Calculated properties

DFT (r2SCAN) predicts that AlNVZr2 (No. 123) has a field gradient Vzz (Zr) of -11.2 ×10²¹ V/m², a field gradient's asymmetry (Zr) of 0.55, a quadrupole coupling size (Zr) of 47.7 MHz, a highest NQR line (Zr) of 13.6 MHz, a field gradient Vzz (V) of -10.8 ×10²¹ V/m² and a field gradient's asymmetry (V) of 0.00.